Calculated properties

Within PET-OMat-S (machine-learned potential), K4Na4AsPCl2 in Pm, monoclinic is found to have a B0 of 8 GPa.